## V₄Ta₂O₉ (space group P-3c1)
DFT (r2SCAN) results
formation energy per atom: -2.70 eV/atom

## Ir₃MgGe₂ (space group Pnma)
DFT (r2SCAN) results
formation energy per atom: -0.32 eV/atom

## Cu₂₃PbGeAs₇S₃₂ (space group Cm)
DFT (r2SCAN) results
formation energy per atom: -0.27 eV/atom

## Mn₃La₂O₉ (space group P-3c1)
DFT (r2SCAN) results
formation energy per atom: -2.63 eV/atom

## HfMgN₂ (space group I4₁/amd)
r²SCAN+rVV10 results
formation energy per atom: -1.74 eV/atom

## Rh3Sn (space group Pm-3m)
DFT (r2SCAN) results
formation energy per atom: -0.24 eV/atom

## Y₇H₂O₇F₅ (space group R3)
DFT (r2SCAN) results
formation energy per atom: -3.72 eV/atom

## Na₃O₂H (space group Pnma)
DFT (r2SCAN) results
formation energy per atom: -1.36 eV/atom